Within r2SCAN meta-GGA, L12 VCo3 is found to have a density of states within about 0.4 eV of the Fermi energy of 0.815 states/eV per atom.
Within HSE06 hybrid DFT, ordered Mg0.5Cd0.5At2 [I-4, no. 82] (1/1 superlattice) is found to have an enthalpy of formation of -1.12 eV atom⁻¹.